Calculated properties

BiTaO4 (Pnc2) by r2SCAN -> relative permittivity εr (electronic contribution, averaged over directions) 5.482, orientationally averaged refractive index in the long-wavelength limit 2.341